Computed values

[HSE06] Al5In in #123, Si_{Al} (site 1 of 3), substitution level 1/20 (remark: doubtful): substitution energy = 0.4 eV
[PBEsol] rhombohedral Al8Mn5, Sb_{Al} (next to 7 Al and 5 Mn), substitution level 1/16: substitution energy = 0.9 eV
[PBEsol] AlC2Zr3 MAX phase, Ru_{Al}, substitution level 1/6: substitution energy = 1.2 eV
[HSE06] Ga4PdSr2Zn3 in #21, In_{Zn} (5-fold site), substitution level 1/9: substitution energy = 0.0 eV
[AM05] Mg2O4Si in #36, Ge_{Mg} (6-fold site), substitution level 1/20 (remark: doubtful: it includes the strain energy of another functional's geometry): substitution energy = 5.2 eV
[SevenNet-0 (machine-learned potential)] zincblende boron phosphide, Cu substituting for B, 1 in 27: substitution energy = 1.9 eV
[vdW-DF2] Cs2F4Pd in #123, Ba_{Cs}, substitution level 1/8 (remark: doubtful: it includes the strain energy of another functional's geometry): substitution energy = -2.6 eV
[HSE06] MgRhZr in #129, Pb_{Mg}, substitution level 1/18: substitution energy = 0.3 eV